Co3Ni2Cu2 in #12 | EAM (force field) (remark: without LO-TO splitting) | maximum zone-center phonon frequency (no LO-TO splitting): 288 cm^-1